Computed values

SrNi3Sb3 (Pm-3, no. 200) by DFT-r2SCAN => net moment 0.00 μB per atom
LiAlGeO4 (Imma, no. 74) by DFT-HSE06 => net moment 0.00 μB per atom
Sb2Te3 (P-3m1) by r2SCAN+rVV10 => net moment 0.00 μB per atom
FeV2O6 (P21/c) by r2SCAN+U (remark: the magnetic order is undecided) => net moment 0.00 μB per atom
CaHf3S6 (C2/m, no. 12) by r2SCAN+rVV10 => net moment 0.00 μB per atom
Cs2NaP3O6S3 (P2_13, no. 198) by DFT-r2SCAN => net moment 0.00 μB per atom
HgV2O6 (C2/m) by r2SCANh => net moment 0.00 μB per atom
cubic TmH2 by DFT-PBEsol (remark: 4f moments left out) => net moment 0.00 μB per atom
AgPa3N4S2 (P-3m1, no. 164) by DFT-HSE06 => net moment 0.00 μB per atom
Ca3Mg6Sn2Si3 (P6_3/m, no. 176) by DFT-r2SCAN => net moment 0.00 μB per atom
Ti2FeNiSn2 (P-4m2, no. 115) by DFT-r2SCAN (remark: the magnetic order is undecided) => net moment 0.00 μB per atom
CaHfZrN3 (P3m1) by DFT-r2SCAN => net moment 0.00 μB per atom
HgBe4I10 (C2/m) by DFT-r2SCAN => net moment 0.00 μB per atom
K10Zn4Ge4SeS16 (R3m, no. 160) by DFT-HSE06 => net moment 0.00 μB per atom
AgO (P4_2/m, no. 84) by DFT-r2SCAN => net moment 0.00 μB per atom
ZnNiO3 (R-3, no. 148) by r2SCAN+U => net moment 0.00 μB per atom
Ni2(AsO4)F (Cc, no. 9) by r2SCAN+U => net moment 0.00 μB per atom
Tb2Au2In (P4/mbm, no. 127) by DFT-r2SCAN (remark: 4f moments left out) => net moment 0.00 μB per atom
HfSnSe4 (P2/m, no. 10) by HSE06+D3 => net moment 0.00 μB per atom
Ag2CuO4 (I4_1/a, no. 88) by r2SCAN+U => net moment 0.00 μB per atom
BaLuAgTe3 (Cmcm, no. 63) by DFT-r2SCAN => net moment 0.00 μB per atom
MgBe4Te5 (P2_1, no. 4) by HSEsol => net moment 0.00 μB per atom
CaNb2O6 (P-31m, no. 162) by DFT-r2SCAN => net moment 0.00 μB per atom
TaB (Pnma, no. 62) by DFT-r2SCAN => net moment 0.00 μB per atom